Computed values

| compound | space group | theory | remark | highest Γ-point phonon frequency [cm^-1] |
|---|---|---|---|---|
| Sr$_3$InO | Pm-3m, no. 221 | HSE06 | without LO-TO splitting | 219 |